Simulation summary

Crystal & Space group & Theory & Calculated least direct gap [eV] & Density [g/cm³] & Energy above competing phases [meV/atom] \\
\hline
orthorhombic sodium lanthanum rhenium oxide NaLaRe$_{2}$O$_{6}$ & Pmc2$_{1}$ & HSE & 2.54 & 8.65 & 77 \\